Simulation summary

freestanding Hf₀.₅Zr₀.₅O₂ membrane with (100) faces and 2 cation layers, derived from the centrosymmetric Pbcn polymorph, indexed on a 4.9 × 5.7 × 5.2 Å cell, Hf and Zr in alternate planes, bare by one-shot HSE06 on r²SCAN+rVV10 orbitals and geometries (remark: not checked against measurements; the film left that phase as it relaxed, and what it became depends on the search) => surface excess energy per unit area relative to the parent crystal, averaged over both sides 1.180 J/m², energy above the bulk monoclinic (P21/c) polymorph 1174.5 meV per cation
a free-standing (001) film of 6 cation layers cut from polar orthorhombic (Pca21) ZrO2, polar axis c, at +3% biaxial strain, with 1 × (OH⁻ added on the positive face and H⁺ added on the negative face) per 28 Å² cell by r²SCAN on r²SCAN+rVV10 geometries (remark: not checked against measurements; includes the effect of the field from its faces' net charge) => excess energy per surface area (mean of both faces, relative to the equally strained crystal and free H2O at 0 K) 1.203 J/m², energy relative to the bulk monoclinic (P21/c) phase without strain and free H2O at 0 K 467.1 meV per cation
freestanding (001)-oriented HfO₂ thin film 6 cation layers thick, cut from the ferroelectric orthorhombic Pca2_1 phase, polar axis c, at -3% biaxial strain, bare, faces named by its polarization as cut by one-shot HSE06 on r²SCAN+rVV10 orbitals and geometries (remark: not checked against measurements; the film left that phase as it relaxed, and what it became depends on the search) => slab excess energy over the equally strained bulk, divided by the combined area of both faces 1.426 J/m², ΔE vs. unstrained bulk m-phase (P21/c) 541.4 meV per cation